Simulation summary

DFT-HSE06 predicts that the Ca_Ga defect in wurtzite GaN (charge +1, spin 1, about Cs symmetry, nucleus: Ca with 4 N at 2.19 to 2.26 Å, part of the defect, 2.26 Å from the atom with the most spin) (remark: the sign means little, as η is near 1) has a ⁴³Ca quadrupolar coupling constant C_Q of -3.42 MHz and an asymmetry parameter of the electric-field-gradient (EFG) tensor of 0.96.